Formula & Space group & Method & Elastic tensor component C44 [GPa] & Poisson's ratio from the Hill-averaged bulk and shear moduli & Longitudinal wave velocity of the polycrystalline aggregate [km/s] & Aggregate shear-wave velocity VS [km/s] & Debye temperature ΘD from the average sound velocity [K] \\
\hline
tetragonal SrPd2SiP & I4mm & PET-OMAD-S (machine-learned potential) & 63.62 & 0.295 & 5.117 & 2.757 & 352.9 \\
tetragonal Sr5SSe4 & I4/mmm & MACE-MPA-0 (machine-learned potential) & 24.03 & 0.225 & 4.394 & 2.616 & 275.6 \\
tetragonal Co3Ga2Al & P4/mmm & PET-OMat-S (machine-learned potential) & 114.3 & 0.317 & 5.779 & 2.991 & 437.4 \\
tetragonal AgZr2Sn & I4/mmm & MACE-MPA-0 (machine-learned potential) & 68.81 & 0.337 & 4.419 & 2.191 & 265.2 \\